Calculated properties

* Sr2ZrRuO6 [I4/m]: r2SCAN (remark: doubtful: it includes the strain energy of another functional's geometry) mixing enthalpy with respect to I4/mcm SrRuO3 and I4/mcm SrZrO3 -8.112 meV per atom